Calculated properties

formula & symmetry & case & method & remark & result & expt. \\
\hline
AgPbBr3 & Pm & - & HSE06 & - & atomic volume 38 Å³/atom & - \\
K2H2Se & C2/c & - & PBEsol & - & bulk elastic modulus 18 GPa & - \\
SnSe & Fmm2 & at 2 GPa & rVV10 & - & density of electronic states g(E) within roughly 0.2 eV on either side of the Fermi level 0.144 states/eV per atom & - \\
Ti3Rh & Pm-3m & - & LDA+SOC & - & computed band gap 0.0 eV & - \\
tetragonal indium niobate & I-4m2 & - & r2SCAN & - & ΔHf -2.5 eV per atom & - \\
Sn6CSi3 & R3m & - & PET-OMAD-S (machine-learned potential) & - & atomic volume 24 Å³/atom & - \\
cubic ScZrRuCu & F-43m & - & revTPSS & - & computed band gap 0.0 eV & - \\
Ti4InSnC2 & P-6m2 & - & OFR2 & - & density of electronic states g(E) within roughly 0.2 eV on either side of the Fermi level 0.379 states/eV per atom & - \\
tetragonal Cd2Zn2SeTe3 & P-4m2 & - & LDA & - & θD^el 198.5 K & - \\
rhombohedral InGa5BAs7 & R3m & - & PET-OMAD-S+D3(BJ) (machine-learned potential) & - & softest optical mode frequency at q = 0 (negative if unstable) 27.74 cm-1 & - \\
trigonal ZnCd3S3Se & P3m1 & at a pressure of 1 GPa & SG4 & doubtful & mean electronic dielectric constant ε∞ 6.613; direction-averaged n(0) 2.571 & - \\
rhombohedral zinc metasilicate & R3c & - & G0W0+BSE & - & RI at 589 nm (incl. excitons) 1.880 & ZnSiO3 (amorphous): refractive index 1.65 (at 589 nm) \\
monoclinic Y2Au2SO3 & Pm & - & LDA & doubtful: it includes the strain energy of another functional's geometry & ΔHf -2.1 eV per atom & - \\
cubic LiLuPtSn & F-43m & - & LDA & - & computed band gap 0.9 eV & - \\
monoclinic Ba3Ca2SnS6 & C2 & - & GAM & - & ΔHf -1.5 eV per atom & - \\
tetragonal YScIn2N4 & P4/mmm & +3.6% equibiaxial strain in (001) & HSE06 & - & atomic volume 13 Å³/atom & - \\
NaH2I & P21/m & - & PBEsol+D3(BJ) & - & computed minimum direct energy gap 4.714 eV & - \\
orthorhombic cobalt diboride & Pmmn & - & PET-OMat-S (machine-learned potential) & - & atomic volume 8 Å³/atom & - \\
Mo4Se5STe2 & P1 & - & r²SCAN+D3(BJ) & - & hole conductivity effective mass (directional harmonic mean) 1.038 m_e & - \\
monoclinic TlGaO2Cl2 & C2/c & - & r²SCAN+D3(BJ) & - & average distance d_avg from Tl to the 6 nearest atoms 2.398 Å; average distance d_avg from Ga to the 6 nearest atoms 2.136 Å & - \\
orthorhombic Sn3Si6C & Imm2 & +1% equibiaxial strain in (001) & PET-OMat-S (machine-learned potential) & without LO-TO splitting & top zone-centre optical mode 465 cm-1 & - \\
monoclinic calcium metavanadate & C2/m & - & PBEsol+U+D3(BJ)-ATM & - & mean electronic dielectric constant ε∞ 3.859; direction-averaged n(0) 1.964 & - \\
cubic HfRu2In & Fm-3m & - & LDA & - & density of electronic states g(E) within roughly 0.2 eV on either side of the Fermi level 1.050 states/eV per atom; Fermi velocity averaged over the Fermi surface 2.912 10⁵ m/s; VRH shear modulus G 86.83 GPa; VRH Young's modulus 230.2 GPa; elastic tensor component C11 308.4 GPa; elastic tensor component C12 175.3 GPa & - \\
triclinic In3AuO6 & P-1 & - & r²SCAN+D3(BJ) & - & electron effective mass 0.23 m_e & - \\